A surface Si atom (bonded to 3 Co and 2 Si, and to O of the adsorbate; 1.4 Å below the adsorbate-free surface's top heavy atom) beside reacted N2O (split into N2 (on Co) and O (on Si)) on CoSi2(111) (bare, Si-Co-Si termination) (adsorbed at an areal density of 0.91/nm²) was studied in r2SCAN+rVV10 (remark: other products may be lower), where its minimum Si–Co bond length equals 2.27 Å, its largest bonded Si–Co distance equals 2.35 Å, its shortest Si–Si bond equals 2.54 Å, its maximum bond distance r_max(Si–Si) equals 2.61 Å and its bond length between surface Si and adsorbate O equals 1.74 Å.